Calculated properties

With r²SCAN ΔSCF on r²SCAN+rVV10 geometries, we obtain for a surface Ge atom (bonded to H, Si and Ge, and to Si of the adsorbate; 1.5 Å below the adsorbate-free surface's top heavy atom) beside reacted SiH2I2 (split into H2ISi (on Ge) and I (on Si)) on Si0.5Ge0.5(100) with every Si–Ge dimer saturated by OH (on Si) and H (on Ge), adjacent dimers in a row oppositely oriented (coverage 0.82 × 10¹⁴ cm⁻²) (remark: its lab check passed, but had no case like this; one random arrangement of the alloy; a 3p hole stands in for the 3d one; other products may be lower) a binding energy Eb of the germanium 3d5/2 level with respect to the vacuum level of the surface without adsorbates (calibrated to one measured line) of 33.60 eV, a ΔEB(Ge 3d5/2) relative to the substrate line of 0.29 eV, a Ge 3d5/2 initial-state shift vs. the substrate line of 0.10 eV and a ΔBE_final(Ge 3d5/2) vs. substrate peak of 0.19 eV. Calculations on randomly located carbon interstitial defects (C_i) in rhodium monosilicide (Pnma, #62) (defect-to-lattice-site ratio 6.0:100) with LDA on PBEsol geometries (remark: the interstitials may not be on their most stable site; a cell changed shape, which a film might not allow) yield a Fermi-level DOS per atom of 0.30 states/(eV atom).